Sr3Ag2In4 (space group C2/m) by r2SCAN => Eliashberg coupling constant λ 0.34, relative contribution of the three lowest phonon branches to λ 21 %, superconducting transition temperature 0.00 K, superconducting critical temperature T_c (anisotropic calculation) 0.00 K, electronic heat capacity coefficient renormalised by electron-phonon coupling 13 mJ/(K² mol of formula units), spin-summed density of states at the Fermi energy 0.44 per eV per atom